DFT results

TiMoWSnS₈ (P1̄) by PET-MAD-S 1.6 (machine-learned potential) → Hill shear modulus 29.59 GPa, VRH-averaged elastic modulus E 72.61 GPa, ω_max(Γ) of the simulation cell 393.9 cm⁻¹, Poisson's ratio (Voigt–Reuss–Hill average) 0.227, speed of sound (longitudinal, polycrystalline) 4.203 km/s, isotropic aggregate V_S 2.498 km/s
Al₂GaAs₃ (Cmc2₁) by PET-OMAD-S (machine-learned potential) → Hill shear modulus 35.48 GPa, VRH-averaged elastic modulus E 90.84 GPa, ω_max(Γ) of the simulation cell 349.4 cm⁻¹, mixing enthalpy with respect to P63mc GaAs and P63mc AlAs 3.393 meV atom⁻¹
PbSi3Sn4 (Cm) by PET-OMat-S (machine-learned potential) → Hill shear modulus 26.51 GPa, VRH-averaged elastic modulus E 66.16 GPa, ω_max(Γ) of the simulation cell 323.5 cm⁻¹, mixing enthalpy with respect to Cm SiSn and Cm PbSn 62.60 meV atom⁻¹
MgZn₃S₃Te (Amm2) by MACE-MPA-0 (machine-learned potential) → Hill shear modulus 20.99 GPa, VRH-averaged elastic modulus E 56.02 GPa, ω_max(Γ) of the simulation cell 294.0 cm⁻¹, mixing enthalpy with respect to Amm2 Zn₄S₃Te and Amm2 Mg₄S₃Te -29.38 meV atom⁻¹, Poisson's ratio (Voigt–Reuss–Hill average) 0.334, speed of sound (longitudinal, polycrystalline) 4.599 km/s
SnGeSSe (Pmc2₁) by PET-OMat-S (machine-learned potential) → Hill shear modulus 12.86 GPa, VRH-averaged elastic modulus E 31.86 GPa, Poisson's ratio (Voigt–Reuss–Hill average) 0.238, speed of sound (longitudinal, polycrystalline) 2.741 km/s, isotropic aggregate V_S 1.606 km/s, Debye temperature derived from elastic moduli 180.9 K
Ba₂ZrTaO₆ (Fm3̄m) by MACE-MPA-0 (machine-learned potential) → Hill shear modulus 75.04 GPa, VRH-averaged elastic modulus E 192.5 GPa, ω_max(Γ) of the simulation cell 637.5 cm⁻¹, mixing enthalpy with respect to Pm3̄m BaZrO₃ and Pm3̄m BaTaO₃ -6.159 meV atom⁻¹, Poisson's ratio (Voigt–Reuss–Hill average) 0.282, speed of sound (longitudinal, polycrystalline) 5.850 km/s
Sn₃Ge₄SiC₂ (Cm) by MACE-MPA-0 (machine-learned potential) → Hill shear modulus 28.48 GPa, VRH-averaged elastic modulus E 75.51 GPa, ω_max(Γ) of the simulation cell 471.4 cm⁻¹, mixing enthalpy with respect to Cm Sn₃Ge₄Si₃ and Cm Sn₃Ge₄C₃ 24.25 meV atom⁻¹, Poisson's ratio (Voigt–Reuss–Hill average) 0.326, Vickers hardness predicted by an empirical model 4.300 GPa
ordered Ge₀.₅Si₀.₅O₂ (Pmmm) by PBE+D3 → Hill shear modulus 153.9 GPa, VRH-averaged elastic modulus E 378.5 GPa